Computed values

SevenNet-l3i5 (machine-learned potential) gives Sr2Nb2O7 (space group Cmcm) a heat of formation of -2.85 eV/atom.

r²SCAN+rVV10 gives Sc2AlNbO7 (space group Cm) a heat of formation of -3.44 eV/atom.

HSE06 hybrid DFT predicts that Ca6Sb5P (space group P31m) (remark: doubtful: it includes the strain energy of another functional's geometry) has a heat of formation of -1.01 eV/atom.

DFT (PBEsol) gives Sc6GaN7 (space group I4/mmm) a heat of formation of -1.77 eV/atom.

rVV10 gives a sheet of PdCuBr6 (space group C2/m) (1 layer) a heat of formation of -0.40 eV/atom.

mBEEF predicts that a 2D form of V2CAs2 (space group R-3m) (number of layers: 1) (remark: doubtful: it includes the strain energy of another functional's geometry) has a heat of formation of -0.44 eV/atom.

r²SCAN+D3(BJ)-ATM predicts that Sr3SSe2 (space group P-3m1) has a heat of formation of -2.45 eV/atom.

LAK gives Zn4Hf3SnO12 (space group P-1) (remark: doubtful: it includes the strain energy of another functional's geometry) a heat of formation of -2.70 eV/atom.

DFT (PBEsol) gives Ga3Al2N2P3 (space group Cm) a heat of formation of -0.50 eV/atom.

rev-vdW-DF2 predicts that ordered In0.5Ga0.125Al0.375Sb (space group Cm) (remark: doubtful: it includes the strain energy of another functional's geometry) has a heat of formation of -0.10 eV/atom.

r2SCAN meta-GGA predicts that TlCrOsO6 (space group P312) (remark: doubtful: it includes the strain energy of another functional's geometry) has a heat of formation of -1.31 eV/atom.

SCAN+rVV10 predicts that KInBr3 (space group R3) (remark: doubtful: it includes the strain energy of another functional's geometry) has a heat of formation of -1.47 eV/atom.

DFT (PBEsol) gives Hf3SnS8 (space group R-3m) a heat of formation of -1.26 eV/atom.

HSE06 hybrid DFT predicts that LaVO3 (lanthanum vanadium trioxide) (space group Pnma) (remark: not the ground state; doubtful: it includes the strain energy of another functional's geometry) has a heat of formation of -3.25 eV/atom.

DFT (PBEsol) predicts that Zr2NiCu (space group P21/m) has a heat of formation of -0.31 eV/atom.

PET-OMat-S (machine-learned potential) predicts that CrRu3Pt2 (space group Pm) has a heat of formation of -0.05 eV/atom.

r2SCAN meta-GGA gives BaNiF6 (barium hexafluoronickelate(IV)) (space group R-3m) a heat of formation of -2.78 eV/atom.

DFT (PBEsol) gives ordered Ba0.2Ca0.8Te0.2Se0.8 (space group C2/m) a heat of formation of -1.94 eV/atom.

r2SCAN meta-GGA predicts that VGa4 (space group Im-3m) has a heat of formation of -0.10 eV/atom.

r²SCAN+rVV10 predicts that Nb2RuSi2 (space group P4/mbm) has a heat of formation of -0.67 eV/atom.

r2SCAN meta-GGA predicts that BaTa2As2O11 (space group R-3m) has a heat of formation of -2.44 eV/atom.

OFR2 gives Sc3Zr (space group Pmmn) a heat of formation of 0.00 eV/atom.

SG4 gives RbAu3Se2 (space group P-3m1) a heat of formation of -0.34 eV/atom.

r²SCAN+rVV10 gives BeZn3S4 (space group I-42m) a heat of formation of -1.09 eV/atom.